| crystal | symmetry | system | theory | result | experiment |
|---|---|---|---|---|---|
| LiGaAsCl | I212121 | -2% biaxial strain in the (010) plane | HSE06@PBE | computed energy gap 1.88 eV | - |
| PdNi3 | C2/m | +0.8% uniaxial strain along [001] | revPBE | density of states within about 0.2 eV of the Fermi energy 1.675 states/eV per atom; spin polarisation of the electronic states near the Fermi level -80.33 %; largest on-site spin moment 0.747 μB | - |
| GaSn11 | Cm | -2.4% biaxial (001) strain at constant perpendicular cell length | MACE-MPA-0 (machine-learned potential) | ΔE vs. the undeformed cell 11.77 meV per atom; ⟨σ_∥⟩ (tension positive) -3.067 GPa | - |
| Li2Fe2TeO6 | C2/m | - | r2SCAN | largest on-site spin moment 3.680 μB | - |
| CsNiMo2O8 | P-3 | - | r2SCAN | largest on-site spin moment 1.830 μB | - |
| fluorite titanium(IV) oxide | - | - | PBEsol | Voigt–Reuss–Hill shear modulus 87.64 GPa; isotropic Young's modulus in the Voigt–Reuss–Hill (VRH) scheme 237.2 GPa; c11 629.7 GPa; c12 89.43 GPa; c44 31.31 GPa | TiO2 (phase not stated): Young's modulus = 283 GPa (298 K, isotropic average from single-crystal elastic constants); TiO2 (rutile, P42/mnm): shear modulus = 112.4 GPa (ultrasonic) |
| Cs4PbSnSe6 | Cm | +3% biaxial strain in the (001) plane, other dimensions held | LDA | ΔE vs. the undeformed cell 7.029 meV per atom; ⟨σ_∥⟩ (tension positive) 0.928 GPa | - |
| CuInSn | Amm2 | - | r2SCAN | volume 20.7 Å3/atom | - |